compound  symmetry  theory  result
C4CrSc2Ti  Immm  PBE  largest local moment 0.85 μ_B; magnetization 0.00 T; abs((N_↑ − N_↓)/(N_↑ + N_↓)) at EF 0.0 %; energy of the lowest non-ferromagnetic order relative to the ferromagnetic state -18.9 meV per magnetic atom
FeNbTe2  P3m1  r²SCAN+rVV10  magnetic moment per atom 0.00 Bohr magnetons per atom